Calculated properties

| Crystal | Space group | Case | Theory | Remark | Result | measured |
|---|---|---|---|---|---|---|
| Hg4Na3Rb(221) slab | Pmma | - | r²SCAN | - | surface energy 0.31 J/m2 | - |
| Nb2NiMg2O8(11-1) slab | C2/c | - | r²SCAN | - | surface energy 1.24 J/m2 | - |
| In2MgCu2S5 | Cm | - | HSE06 with independent particles | - | electronic permittivity by independent particles on HSE06's bands 5.59; absorption coefficient at 248 nm on HSE06's bands 35.65 per μm | - |
| SiPN3 | P21 | - | GW (G₀W₀@r2SCAN) | - | computed band gap 6.74 eV | - |
| indium(II) chloride | Pnna | - | r2SCANh | - | computed band gap 3.77 eV | - |
| Ag15Sr2Na2(12-32) slab | R-3m | - | r²SCAN | - | surface energy 0.76 J/m2 | - |
| Cu3(AsO4)2 | P-1 | - | r2SCAN+U | - | energy of formation -1.18 eV/atom | Cu3(AsO4)2 (P21/c): formation enthalpy = -1522.6 kJ/mol (298 K) |
| Sn2Zr | Fddd | - | r2SCAN+rVV10 | - | energy of formation -0.49 eV/atom | - |
| Ta3Te2 | I4/mmm | - | optB86b-vdW | - | energy of formation -0.23 eV/atom | - |
| InMg2AgTe4(101) slab | I-42m | - | r2SCAN+rVV10 | - | surface energy 0.50 J/m2 | - |
| HgCa2Se3 | Cc | bands: r2scan, direction: fastest, kelvin: 300, field: 100, length: 50 | Monte Carlo on r2SCAN's valleys | - | maximum drift velocity of electrons 0.93 10⁷ cm/s; field at which electrons reach 90% of their maximum velocity 94 kV/cm; drift velocity of electrons at 100 kV/cm 0.87 10⁷ cm/s; mean energy of electrons at 100 kV/cm 0.126 eV; mean velocity of electrons over their first 50 nm at 100 kV/cm 0.861 10⁷ cm/s; electron mobility along the field by Monte Carlo 110 cm²/(V s) | - |
| SnCs2Se3 | C2/m | - | AMSET without the carriers' screening of phonons (r2SCAN's bands fitted to HSE06's, with spin-orbit coupling) | - | mobility of electrons at 900 K by AMSET 1 cm²/(V s); peak power factor with electrons at 900 K by AMSET 1.2 μW/(cm K²); Seebeck coefficient with 10¹⁹ electrons per cm³ at 900 K by AMSET -486 μV/K; peak figure of merit with electrons at 900 K for an assumed lattice 0.10; mobility of electrons at 900 K by AMSET along the second-best axis 1 cm²/(V s); rate at which polar phonons scatter electrons in the pure crystal at 900 K 1233.4 per ps | - |
| InAsS4 | I-4 | - | HSEsol | without LO-TO splitting | top optical phonon 433 cm-1 | - |
| Bi2Sc5 | Cmcm | - | r2SCAN, for the best-conducting or the mean polarisation | above a zero of ε1 at 0.66 eV that is too damped to count | energy of the lowest plasmon for the best-conducting or the mean polarisation 13.93 eV | - |
| ZrHg3Se2Cl6 | P21/c | - | HSE | - | computed band gap 3.82 eV | - |
| TaWB | Cmcm | (111) surface | r²SCAN | - | surface energy 3.36 J/m2 | - |
| Ge2Te3 | C2 | - | r2SCAN+rVV10 | - | bulk modulus 17 GPa | - |
| CaSnB2O6 | R-3 | - | r²SCAN | - | energy of formation -2.63 eV/atom | - |
| ScBiO4 | P2/c | - | r2SCAN+rVV10 | - | energy of formation -2.21 eV/atom | - |
| BiRhCa(201) slab | Pnma | - | r2SCAN+rVV10 | - | surface energy 1.01 J/m2 | - |
| double perovskite NbAlCa2O6(11-1) slab | - | - | r²SCAN | - | ionization energy 5.41 eV | - |
| GaZr3N4 | Pm-3m | - | r²SCAN | - | density 7.00 g/cm³; energy above competing phases 236 meV/atom; cohesive energy 6.28 eV/atom; states at Fermi level 0.27 per eV per atom | - |
| Ti3GeO8 | Cmmm | - | r²SCAN | - | bulk modulus 239 GPa | - |
| dimolybdenum trisulfide | P21/m | - | r²SCAN | - | shear modulus 65 GPa; Young's modulus 162 GPa | - |
| BeW2B | Amm2 | - | the bands' velocities (r2SCAN, with PBEsol's spin-orbit correction) | - | plasma energy in r2SCAN, with any correction for spin-orbit coupling 5.75 eV | - |
| Ti3ON | Imm2 | spin-orbit: if heavy | r²SCAN | - | phonon-limited resistivity at 300 K along the best direction in r2SCAN, with any correction for spin-orbit coupling 29.39 μΩ cm; ratio of the highest to the lowest resistivity by direction in r2SCAN, with any correction for spin-orbit coupling 3.12; phonon-limited resistivity at 77 K by Ziman's formula in r2SCAN, with any correction for spin-orbit coupling 5.85 μΩ cm; rise of the phonon-limited resistivity with temperature at 300 K in r2SCAN, with any correction for spin-orbit coupling 0.406 % per K; Drude lifetime of the electrons at 300 K in r2SCAN, with any correction for spin-orbit coupling 6.6 fs; plasma energy in r2SCAN, with any correction for spin-orbit coupling 3.73 eV | - |
| GaCuTeSe | Cc | - | r2SCANh | - | net moment 0.00 μB/atom | - |
| Sc2BiTe | R-3m | - | r2SCAN+rVV10 | - | net moment 0.00 μB/atom | - |
| TaNb2In | Cmmm | - | r²SCAN | - | bulk modulus 157 GPa | - |
| Ca2TmTaO6 | Imm2 | - | HSE | 4f levels left out | computed least direct gap 5.04 eV | - |
| ZnAl2GeN4 | I-42m | - | Boltzmann equation in r2SCAN | - | share of the lattice thermal conductivity that is tunnelling between modes at 300 K by the Boltzmann equation in r2SCAN 0.23 %; ratio of the best direction's lattice thermal conductivity to the worst's at 300 K by the Boltzmann equation in r2SCAN 1.11; lattice thermal conductivity in its worst direction at 300 K by the Boltzmann equation in r2SCAN 73.56 W/(m K); mean width of the phonons, as a share of their frequency, at 300 K by the Boltzmann equation in r2SCAN 0.43 %; mean lattice thermal conductivity in r2SCAN at 300 K 79.0 W/(m K) | - |
| NiZnGe2O6 | R3 | - | r2SCAN+U | - | energy of formation -1.75 eV/atom | - |